Calculated properties

r2SCAN run on hexagonal Zr6SiAs2 [P-62m] finished: absorptive part of the interband relative permittivity at 0.5 eV = 32, absorptive part of the interband relative permittivity at 0.75 eV = 33, absorptive part of the interband relative permittivity at 1 eV = 35, absorptive part of the interband relative permittivity at 1.25 eV = 35, absorptive part of the interband relative permittivity at 1.5 eV = 38, absorptive part of the interband relative permittivity at 2 eV = 29
r2SCAN run on tetragonal CaAu2Ga2 [I4/mmm] finished: nearest-neighbour Ga–Ga distance = 2.49 Å, first-neighbor distance r(Au–Ga) = 2.59 Å, first-neighbor distance r(Ca–Au) = 3.39 Å